First-principles data

a-SiO2 (4.1 OH/nm²), C atom (in C2H8NSi; bonded to 3 H and N; one of 2 alike) of the adsorbed product of the step O-SiH(NMe2)2* → O-SiH2(NMe2)* + MeN=CH2 (earlier: SiH(NMe2)3 binds at O-H and loses NMe2 as HNMe2), adsorbate coverage of 0.69 per nm² / r²SCAN on r²SCAN+rVV10 geometries (remark: one small patch, and a learned potential made the glass; the surface is metastable, as it has a lower form; the product may have lower forms) / C Bader charge (ground state): 0.36 e / Q_Bader of C (final state, incl. core-hole charge): -0.79 e / number of electrons gained by the adsorbate on core-hole formation from Bader analysis, which overestimates the charge transfer: 0.07 / CLS_max − CLS_min for C 1s over like atoms (initial state): 0.14 eV